According to DFT (r2SCAN), CeBiTe [P4/nmm] (-4.5% biaxial (100) strain at constant perpendicular cell length) (remark: doubtful: the cells may be in different spin or electronic states, so their differences needn't come from the stated change) has a net magnetic moment μ of 0.26 μ_B/atom.
At the AK13 level, Ca2MnSbO6 [C2/m] (remark: not the ground state) shows a net magnetic moment μ of 0.40 μ_B/atom.